Simulation summary

Formula  Symmetry  Functional  Result
OsLa3Si2  Pnma, #62  anisotropic Eliashberg theory in PBEsol  superconducting temperature by anisotropic Eliashberg theory 8.1 K
SnMg2S4  Pnma, #62  Boltzmann equation in r2SCAN  share of the lattice thermal conductivity that is tunnelling between modes at 300 K by the Boltzmann equation in r2SCAN 10.58 %; ratio of the best direction's lattice thermal conductivity to the worst's at 300 K by the Boltzmann equation in r2SCAN 1.83; lattice thermal conductivity in its worst direction at 300 K by the Boltzmann equation in r2SCAN 1.92 W/(m K); mean width of the phonons, as a share of their frequency, at 300 K by the Boltzmann equation in r2SCAN 2.22 %; mean lattice thermal conductivity in r2SCAN at 300 K 2.76 W/(m K)
In3AsSe3  Cm, #8  HSE06  calculated band gap 0.91 eV
Hf5Sb4  P63/mcm, #193  r2SCAN  magnetic moment 0.00 μB/atom